DFT results

Q: What does DFT-HSE06 give for a (110) film of Na₂HgO₂ (about 7 Å thick, with Pb for the outermost Hg)?
A: The calculated bandgap energy is 2.3 eV.

Q: What does DFT-PBE give for a (001)-oriented Ta₂NbC₃ surface (space group Immm) (9.4 Å film)?
A: The E_vac − EF is 4.1 eV.

Task: estimate the DFT-PBEsol result for the (111) surface of L12 LaPd3 (space group Pm-3m) (9.6 Å film).
Answer: ⟨dNN⟩ 2.855 angstrom, height difference between the highest and lowest nuclei in the film 7.525 angstrom and smallest interatomic separation 2.833 angstrom

Q: What does DFT (LDA) give for a (100)-oriented surface of MoP₂ (molybdenum diphosphide) (space group C2/m) (11.1 Å film) (remark: doubtful: it includes the strain energy of another functional's geometry)?
A: The surface energy per unit area is 1.8 J/m^2.